Simulation summary

Si in Fd-3m, Hf on Si's site at the 90° Shockley partial, Burgers vector 1/6⟨112⟩, line along ⟨110⟩, glide plane (111), core structure: glide set, with the single-period reconstruction, one defect per 15.4 Å of line
functional: r²SCAN
remark: this method missed its lab check
E_b to the dislocation (E_b > 0 attractive), E_F − E_VBM = 0.08 eV: 1.77 eV
E_b to the dislocation (E_b > 0 attractive), E_F − E_VBM = 0.59 eV: 1.84 eV

SiC in P6₃mc, Ge_Si at the Si core of the vacancy-type Frank partial dislocation, 4H polytype, Burgers vector 1/4[0001], line along ⟨11-20⟩, fault plane (0001), lowest core structure found, one defect per 12.3 Å of line
functional: dielectric-dependent r²SCAN hybrid on r²SCAN geometries
remark: the same calculation in r2SCAN missed its lab check in Si
dislocation binding energy of the defect with charge 0, positive if attractive: 0.41 eV

GaAs in F4̄3m, substitutional Cr on the Ga site at the Ga core of the undissociated 60° dislocation, Burgers vector 1/2⟨110⟩, line along ⟨110⟩, glide plane (111), core structure: glide set, with a 5/7 ring and a single period, one defect per 16.0 Å of line
functional: r²SCAN
remark: this method missed its lab check in Si; includes the potential of a charged line, which depends on the cell
E_b to the dislocation (E_b > 0 attractive), E_F − E_VBM = 0.16 eV: 0.61 eV
E_b to the dislocation (E_b > 0 attractive), E_F − E_VBM = 0.72 eV: 0.87 eV

GaP in F4̄3m, Ga vacancy at the P-type core of the pure-edge Lomer dislocation, Burgers vector 1/2⟨110⟩, line along ⟨110⟩, glide plane (001), core structure: 5/7 ring, one defect per 15.4 Å of line
functional: HSE06 on r²SCAN geometries
remark: the same calculation in r2SCAN missed its lab check in Si; may be much too strong, as the cell's other dislocations add to the shear; includes the potential of a charged line, which depends on the cell; the crystal between the cell's cores is strongly sheared
E_b to the dislocation (E_b > 0 attractive), E_F at midgap, q_core = -1, q_bulk = -2: 2.48 eV
dislocation binding energy of the defect with charge -3, positive if attractive: 2.22 eV

Ge in Fd3̄m, N substituting for Ge at the Lomer dislocation, Burgers vector 1/2⟨110⟩, line along ⟨110⟩, glide plane (001), core structure: 5/7 ring, one defect per 16.1 Å of line
functional: r²SCAN
remark: this method missed its lab check in Si; the clean dislocation would itself be charged; the crystal between the cell's cores is strongly sheared
dislocation binding energy of the defect with charge +1, positive if attractive: 2.02 eV

AlAs in F4̄3m, substitutional Mn on the Al site at the As-core undissociated 60° dislocation, Burgers vector 1/2⟨110⟩, line along ⟨110⟩, glide plane (111), core structure: glide set, with a 5/7 ring and a single period, one defect per 16.1 Å of line
functional: HSE06 on r²SCAN geometries
remark: the same calculation in r2SCAN missed its lab check in Si; includes the potential of a charged line, which depends on the cell
E_b to the dislocation (E_b > 0 attractive), E_F − E_VBM = 0.65 eV: 1.29 eV
E_b to the dislocation (E_b > 0 attractive), E_F − E_VBM = 1.65 eV: 0.48 eV

BAs in F4̄3m, interstitial lithium at the 90° Shockley partial with an arsenic core, Burgers vector 1/6⟨112⟩, line along ⟨110⟩, glide plane (111), core structure: glide set, with the double-period reconstruction, one defect per 13.5 Å of line
functional: dielectric-dependent r²SCAN hybrid on r²SCAN geometries
remark: the same calculation in r2SCAN missed its lab check in Si; includes the potential of a charged line, which depends on the cell; an electronic state is unsure
E_bind to the dislocation, positive when bound, E_F at 46% of E_g from the valence band maximum, q_core = -2 and q_bulk = +1: 1.32 eV

AlN in P63mc, Cd on Al's site at the threading edge (a-type) dislocation, Burgers vector 1/3⟨11-20⟩, line along [0001], glide plane (1-100), core structure: 4 ring, one defect per 10.0 Å of line
functional: HSE06 on r²SCAN geometries
remark: the same calculation in r2SCAN missed its lab check in Si; the clean core has a lower form, which was corrected for
E_b to the dislocation (E_b > 0 attractive), E_F − E_VBM = 0.5 eV: 2.66 eV
E_b to the dislocation (E_b > 0 attractive), E_F − E_VBM = 3.72 eV: 2.21 eV

InP in F4̄3m, interstitial fluorine at the 90° Shockley partial with an indium core, Burgers vector 1/6⟨112⟩, line along ⟨110⟩, glide plane (111), core structure: glide set, with the double-period reconstruction, one defect per 16.7 Å of line
functional: HSE06 on r²SCAN geometries
remark: the same calculation in r2SCAN missed its lab check in Si; includes the potential of a charged line, which depends on the cell
E_b to the dislocation (E_b > 0 attractive), E_F − E_VBM = 0.82 eV: 1.60 eV
E_b to the dislocation (E_b > 0 attractive), E_F − E_VBM = 1.35 eV: 0.54 eV

GaN in P6₃mc, Be substituting for Ga at an undissociated basal screw dislocation, Burgers vector 1/3⟨11-20⟩, line along ⟨11-20⟩, core structure: shuffle set, in the middle of a six-membered ring, one defect per 12.7 Å of line
functional: HSE06 on r²SCAN geometries
remark: the same calculation in r2SCAN missed its lab check in Si
dislocation binding energy of the defect with charge -1, positive if attractive: 0.78 eV